Calculated properties

Task: estimate the LDA result for ordered Sn<sub>0.2</sub>Si<sub>0.8</sub>C in R3m, #160 (+3% biaxial strain in the (0001) plane, other dimensions held).
Answer: hole mass (harmonic mean over directions) 0.638 m_e, energy relative to the unstrained cell 32.22 meV/atom and mean in-plane stress, positive in tension 14.55 GPa

Q: What does PBEsol give for Ta<sub>2</sub>ScYO<sub>8</sub> in P2, #3 (-1.6% biaxial strain in the (001) plane) (remark: doubtful)?
A: The hole mass (harmonic mean over directions) is 2.295 m_e.

Task: estimate the r²SCAN+rVV10 result for SnSb<sub>2</sub>O<sub>6</sub> in R3, #146 (+1.5% uniaxial strain along [11-20]) (remark: doubtful).
Answer: hole mass (harmonic mean over directions) 2.333 m_e

Q: What does PBEsol give for ZrAl<sub>4</sub>MgN<sub>6</sub> in Cm, #8 (remark: doubtful: the k-points may have missed a band edge, or a crossing of bands)?
A: The hole mass (harmonic mean over directions) is 1.666 m_e.

Task: estimate the rSCAN result for Mo<sub>2</sub>SSe<sub>2</sub>Te in P3m1, #156 (-0.75% biaxial strain in the (0001) plane).
Answer: hole mass (harmonic mean over directions) 1.046 m_e

Task: estimate the r2SCAN result for cubic calcium fluoride (+1% biaxial strain in the (111) plane).
Answer: hole mass (harmonic mean over directions) 1.996 m_e, energy relative to the unstrained cell 1.122 meV/atom and mean in-plane stress, positive in tension 1.340 GPa

Task: estimate the r²SCAN+rVV10 result for hafnium trisulfide in P2<sub>1</sub>/m, #11 (+3% biaxial strain in the (001) plane) (remark: doubtful).
Answer: hole mass (harmonic mean over directions) 1.332 m_e

Task: estimate the PBEsol result for orthorhombic magnesium germanium nitride in Pna2<sub>1</sub>, #33.
Answer: hole mass (harmonic mean over directions) 0.553 m_e

Q: What does GLLB-SC give for CsGeI<sub>2</sub>Br in Pmmm, #47 (-1% uniaxial strain along [100])?
A: The hole mass (harmonic mean over directions) is 0.407 m_e.

Q: What does PBE give for MoW<sub>2</sub>O<sub>9</sub> in Cmmm, #65 (+1% biaxial strain in the (001) plane) (remark: doubtful: the gap is so narrow that the bands may be inverted)?
A: The hole mass (harmonic mean over directions) is 1.925 m_e.

Q: What does PBE give for alpha-sodium disulfide?
A: The hole mass (harmonic mean over directions) is 1.058 m_e.

Q: What does GFN1-xTB (tight binding) give for SnSi<sub>5</sub>C<sub>6</sub> in Pm, #6 (-1.5% biaxial strain in the (001) plane)?
A: The hole mass (harmonic mean over directions) is 0.918 m_e, the energy relative to the unstrained cell is 7.762 meV/atom and the mean in-plane stress, positive in tension is -7.360 GPa.